Within r²SCAN, VFe3Pt4 (space group Pmma) is found to have an on-site magnetic moment m_V of -1.61 μB. Within r²SCAN, CsKPaF6 (space group P-31c) is found to have an on-site magnetic moment m_Pa of 0.79 μB. Within r²SCAN, Hf3Ti2Ga3 (space group P63/mcm) is found to have an on-site magnetic moment m_Hf of 0.04 μB and an on-site magnetic moment m_Ti of 0.56 μB. Within r2SCAN+rVV10, Rb2PuS3 (space group C2/m) is found to have an on-site magnetic moment m_Pu of 4.07 μB. CuMnVS4 (space group Imma) was studied in r²SCAN, where its on-site magnetic moment m_Cu equals -0.15 μB, its on-site magnetic moment m_Mn equals 3.45 μB and its on-site magnetic moment m_V equals 1.60 μB. Within r2SCAN+rVV10, Tl2NpBr6 (space group P-31m) is found to have an on-site magnetic moment m_Np of 2.98 μB. Within r²SCAN, MoFe3Pt12 (space group P4/mmm) is found to have an on-site magnetic moment m_Mo of 0.67 μB. LiNpSn2Br8 (space group P2/m) was studied in r2SCAN+U, where its on-site magnetic moment m_Np equals 3.78 μB. V4GaAsN2 (space group P-6m2) was studied in r²SCAN, where its on-site magnetic moment m_Ga equals -0.03 μB and its on-site magnetic moment m_As equals 0.08 μB. KMnCrCl5 (space group C2/c) was studied in r2SCAN+U+rVV10, where its on-site magnetic moment m_Mn equals 4.31 μB and its on-site magnetic moment m_Cr equals -3.43 μB. Ti3SBr4Cl3 (space group P3) was studied in r2SCAN+U+rVV10, where its on-site magnetic moment m_Ti equals 0.82 μB. Within r²SCAN, K3Cu2HgF9 (space group P-3m1) is found to have an on-site magnetic moment m_Cu of 0.76 μB.